Computed values

WC gives Al3Ni2V (P4/mmm) a density of states within about 0.2 eV of the Fermi level of 0.459 states/eV per atom. r²SCAN+rVV10 predicts that S2Sn (I4/mmm) has a density of states within about 0.2 eV of the Fermi level of 0.503 states/eV per atom. HSE03+SOC predicts that C2P2Ta3Ti (P3m1) (on the lattice of TiV3C2P2) has a density of states within about 0.2 eV of the Fermi level of 0.204 states/eV per atom. HSE06 predicts that La3OY (Pm-3m) has a density of states within about 0.2 eV of the Fermi level of 0.734 states/eV per atom, a shear modulus (Hill average) of 27.76 GPa, a Young's modulus (Hill average) of 70.87 GPa, an elastic constant C11 of 75.74 GPa, an elastic constant C12 of 41.42 GPa and an elastic constant C44 of 38.32 GPa. LDA gives TaSnSe2 (P-6m2) (-1.5% uniaxial strain along [1-100]) a density of states within about 0.2 eV of the Fermi level of 0.416 states/eV per atom and a mean Fermi velocity of 5.077 10⁵ m/s. LDA+U predicts that orthorhombic CuO2Sr has a density of states within about 0.2 eV of the Fermi level of 0.170 states/eV per atom. r²SCAN+SOC predicts that CuRuTi4 (P4/mmm) (on the lattice of Ti4RuAg) has a density of states within about 0.2 eV of the Fermi level of 0.646 states/eV per atom. PBEsol gives GaSb (R-3m) (+2% uniaxial strain along [0001], other dimensions held) a density of states within about 0.2 eV of the Fermi level of 0.060 states/eV per atom, an energy relative to the unstrained cell of 3.522 meV/atom and a uniaxial stress, positive in tension of 1.920 GPa.